DFT results

With r²SCAN, we obtain for La₂Ni₃Ga₆ [P6̄2m, no. 189] a ΔH_f of -0.52 eV/atom.

Calculations on Ti₃CoBe₈ [R3m, no. 160] with r²SCAN yield a ΔH_f of -0.27 eV/atom.

Calculations on KThPt2Sb2 [P-3m1] with r2SCAN+rVV10 yield a ΔH_f of -0.95 eV/atom.

Calculations on Hf₃Ru₂ [P4/mmm, no. 123] with r²SCAN yield a ΔH_f of -0.67 eV/atom.